First-principles data

According to r²SCAN+SOC, W2Te3Se in P-6m2 has a valence spin splitting of 22 meV and a conduction spin splitting of 17 meV.
According to r²SCAN+SOC, SrSe2 in Pnma has a valence spin splitting of 0.00 meV, a valence spin splitting coefficient α of 0.00 eV Å, a conduction spin splitting of 0.00 meV and a conduction spin splitting coefficient α of 0.00 eV Å.
According to r²SCAN+SOC, C19H13BrO in P-1 has a valence spin splitting of 0.00 meV, a valence spin splitting coefficient α of 0.00 eV Å, a conduction spin splitting of 0.00 meV and a conduction spin splitting coefficient α of 0.00 eV Å.
At the r²SCAN+SOC level, ThK2P2 in P-3m1 shows a valence spin splitting of 0.00 meV, a valence spin splitting coefficient α of 0.00 eV Å, a conduction spin splitting of 0.00 meV and a conduction spin splitting coefficient α of 0.00 eV Å.
According to r²SCAN+SOC, BiSrBa2Na3Sb2 in Amm2 has a valence spin splitting of 0.00 meV, a valence spin splitting coefficient α of 0.06 eV Å, a conduction spin splitting of 0.00 meV and a conduction spin splitting coefficient α of 0.05 eV Å.
At the r²SCAN+SOC level, NbRhO4 in C2/m shows a valence spin splitting of 0.00 meV, a valence spin splitting coefficient α of 0.00 eV Å, a conduction spin splitting of 0.00 meV and a conduction spin splitting coefficient α of 0.00 eV Å.
According to r²SCAN+SOC, C4H12O3Si in P21/c has a valence spin splitting of 0.00 meV, a valence spin splitting coefficient α of 0.00 eV Å, a conduction spin splitting of 0.00 meV and a conduction spin splitting coefficient α of 0.00 eV Å.
At the r²SCAN+SOC level, WAlO4 in C2/m shows a valence spin splitting of 0.00 meV, a valence spin splitting coefficient α of 0.00 eV Å, a conduction spin splitting of 0.00 meV and a conduction spin splitting coefficient α of 0.00 eV Å.
At the r²SCAN+SOC level, C13H9BrF3N in P21/m shows a valence spin splitting of 0.00 meV, a valence spin splitting coefficient α of 0.00 eV Å, a conduction spin splitting of 0.00 meV and a conduction spin splitting coefficient α of 0.00 eV Å.
At the r²SCAN+SOC level, BiRa2RbO5 in Immm shows a valence spin splitting of 0.00 meV, a valence spin splitting coefficient α of 0.00 eV Å, a conduction spin splitting of 0.00 meV and a conduction spin splitting coefficient α of 0.00 eV Å.
At the r²SCAN+SOC level, SrCsAsBr6 in P312 shows a valence spin splitting of 36 meV, a valence spin splitting coefficient α of 0.14 eV Å and a conduction spin splitting of 120 meV.
According to r²SCAN+SOC, beta-Al2Ca3N4 has a valence spin splitting of 0.00 meV, a valence spin splitting coefficient α of 0.00 eV Å, a conduction spin splitting of 0.00 meV and a conduction spin splitting coefficient α of 0.00 eV Å.
According to r²SCAN+SOC, KCdN3O6 in R3 has a valence spin splitting of 0.00 meV and a conduction spin splitting of 1 meV.
At the r²SCAN+SOC level, Sr3TeO6 in R-3 shows a valence spin splitting of 0.00 meV, a valence spin splitting coefficient α of 0.00 eV Å, a conduction spin splitting of 0.00 meV and a conduction spin splitting coefficient α of 0.00 eV Å.
At the r²SCAN+SOC level, KTlHgSe2 in Pccm shows a valence spin splitting of 0.00 meV, a valence spin splitting coefficient α of 0.00 eV Å, a conduction spin splitting of 0.00 meV and a conduction spin splitting coefficient α of 0.00 eV Å.
According to r²SCAN+SOC, Yb3P6O6N8 in P-3 has a valence spin splitting of 0.00 meV, a valence spin splitting coefficient α of 0.00 eV Å, a conduction spin splitting of 0.00 meV and a conduction spin splitting coefficient α of 0.00 eV Å.